Computed values

Within PW91, AlZn2CuS4 [No. 121] is found to have an electron effective mass of 0.20 m0.
PdAgCu2 [P4/mmm] was studied in PBEsol, where its volume equals 13.5 A^3/atom.
Within r2SCAN+rVV10, CrMoS4 [No. 187] (biaxial ε_∥ = +1.2%, (0001) plane) (remark: without LO-TO splitting) is found to have a highest Γ-point phonon frequency of 495 1/cm.
Within CHGNet 0.3.0 (machine-learned potential), TiFe3O6 [R3] is found to have a volume of 10.7 A^3/atom.